Simulation summary

We ran DFT (PBEsol) on ordered Cs₀.₇₅Rb₀.₂₅I (Cmmm) and found that its electron band mass is 0.33 m_e.
When Sc₂Ga₂AlN₅ (R3m) is calculated with DFT (r2SCAN), the electron band mass is 0.52 m_e.